Calculated properties

With PBEsol, we obtain for monoclinic TaMo3Ge4Si4 (Pm) an average DOS within approximately ±0.4 eV of the Fermi level of 0.215 states/eV per atom.

With r2SCAN, we obtain for Co substituting for Zn in Sr2ZnTe2F2 (P-4m2) (1 in 4) a lattice constant a of 4.239 Å, a cell length c of 9.308 Å, a mean dopant-site bond length (CN = 4) of 2.618 Å and a relative change in volume per atom of -0.463 %.